Simulation summary

When a bilayer with WSe2 on top of Mo0.5W0.5Te2 is calculated with r²SCAN+rVV10 with HSE06 band edges, the electron barrier from the lower sheet into the upper is 0.152 eV.
When In2Si2O7(010) [C2/m] on a MgCl2(0001) [P-3m1] substrate is calculated with r²SCAN+rVV10 with HSE06 band edges, the valence offset (film less substrate) is 1.50 eV and the conduction offset (film less substrate) is -0.720 eV.
When F-43m YNiSb(110) on P21/m Bi2In4S9(001) is calculated with r²SCAN+rVV10 with HSE06 band edges, the valence offset (film less substrate) is 1.61 eV and the conduction offset (film less substrate) is -0.292 eV.
We ran r²SCAN+rVV10 with HSE06 band edges on Pm-3m MgPd(100) on I41/amd ScPO4(110) (remark: this method failed a lab check: a barrier's change between two metals on one substrate) and found that its electron barrier is 1.10 eV and its hole barrier is 5.61 eV.
We ran r²SCAN+rVV10 with HSE06 band edges on the TaRu(111) [P4/mmm]/AgScSe2(10-10) [P-3m1] contact (remark: this method failed a lab check: a barrier's change between two metals on one substrate) and found that its electron barrier is 0.874 eV and its hole barrier is 0.477 eV.
When Pb2ZrTiO6(110) [I4mm] [perovskite (100)] on SrTiO3(110) [Pm-3m] is calculated with r²SCAN+rVV10, the work of separation is 1.18 J/m², the shortest distance across is 1.85 Å and the interface dipole is -0.169 eV.
When Au(110) [Fm-3m] on MgAu(110) [Pm-3m], lattice match 3 is calculated with r²SCAN+rVV10, the work of separation is 2.33 J/m², the shortest distance across is 2.61 Å and the contact potential is 0.898 eV.
When F-43m ZnS(110) on Pm-3m LaAlO3(110) is calculated with r²SCAN+rVV10 with HSE06 band edges, the valence offset (film less substrate) is 2.07 eV and the conduction offset (film less substrate) is 0.605 eV.
When ZnSe(110) [F-43m] on Hg2GeSe4(001) [I-4], lattice match 2 is calculated with r²SCAN+rVV10, the work of separation is 0.272 J/m², the shortest distance across is 2.78 Å and the interface dipole is 0.0372 eV.
When BP(111)B [F-43m] on B6As(0001) [R-3m], lattice match 2 is calculated with r²SCAN+rVV10, the work of separation is 4.16 J/m² and the shortest distance across is 1.93 Å.
When Pd(111) [Fm-3m] on CuI(0001)A [P6_3mc], lattice match 3 is calculated with r²SCAN+rVV10 (remark: this method failed a lab check: work of separation), the work of separation is 1.36 J/m².
We ran r²SCAN with HSE06 band edges on InAlAs2(001) contacted by Pb (remark: this method failed a lab check: a barrier's change between two contacts on one III–V crystal; this method failed a lab check: a barrier's change between two nitrides or other such compounds on Si or Ge) and found that its electron barrier is 0.695 eV and its hole barrier is 0.665 eV.